Mn₂Fe₂PtNi₅ (P4mm), -0.5% uniaxial deformation along [001] | PBE | net magnetization 1.60 Bohr magnetons per atom
TaSbO₅ (Cmmm) | PBE | volume 14.1 Å³ per atom